Computed values

Crystal	Case	Functional	Remark	Result
bare Si(100) slab with p(2×2) dimer buckling	surface Si atom (bonded to 3 Si, and to N of the adsorbate; 0.3 Å below the adsorbate-free surface's top heavy atom; one of 2 alike) beside reacted Ta(NMe2)5 (split into C6H18N3Ta (on Si) and 2 × C2H6N (on Si)), surface coverage 0.85 nm⁻²	r2SCAN on r2SCAN+rVV10 geometries	other products may be lower	Si Bader charge (ground state) 0.73 e; Bader charge of Si with the core hole (hole charge included) -0.27 e
α-cristobalite SiO2(101) with 4.9 Q³ silanols/nm²	Si atom (in Cl2Si; bonded to 2 Cl, and to O of the surface) of the adsorbed product of the step O-Si(nPr)Cl2* + H → O-SiCl2* + C3H8 (earlier: Si(nPr)Cl3 binds at O-H and loses Cl as HCl), surface coverage 0.61 nm⁻²	r2SCAN on r2SCAN+rVV10 geometries	the product may have lower forms	Si Bader charge (ground state) 2.27 e; Bader charge of Si with the core hole (hole charge included) 2.12 e; spin magnetic moment localised on the silicon site in the ground state (GS) 0.30 Bohr magnetons; Si local magnetic moment (spin part, with core hole) 0.29 Bohr magnetons; gain in QTAIM electron population of the adsorbate due to the core hole (exaggerates the charge transfer) 0.31